First-principles data

[r²SCAN] TiGe [Cmcm]: calculated band gap = 0.00 eV
[HSE] Ba2NH [R-3m]: calculated band gap = 1.99 eV
[HSE] CrCa3N4 [P-42_1c]: calculated band gap = 2.16 eV
[HSE06 with spin-orbit coupling] Cd2SrAs2 [P-3m1]: calculated band gap = 0.82 eV
[HSE] MoScO4 [P-1]: calculated band gap = 1.90 eV
[DD-r2SCANH with spin-orbit coupling] TiZnNa2O4 [P2/c]: calculated band gap = 5.70 eV
[r²SCAN] Pd5GaSn2 [I4/mcm]: calculated band gap = 0.00 eV
[rVV10] Al2PbTe3 [P-3m1]: calculated band gap = 0.00 eV
[r²SCAN] FrGaSi2O6 [C2221]: calculated band gap = 4.93 eV
[r2SCAN+rVV10] bromine(I) chloride [Cmcm]: calculated band gap = 1.95 eV
[vdW-DF-cx] tellurium(I) iodide [P-3m1]: calculated band gap = 0.29 eV; vs experiment: TeI (α, P-1): band gap 1.3 eV (single crystal, electrical conductivity vs temperature)
[GW (G₀W₀@r2SCAN)] calcium metaantimonate [P6_3/mcm]: calculated band gap = 5.41 eV; vs experiment: CaSb2O6 (layered structure, P-31m): band gap 3.6 eV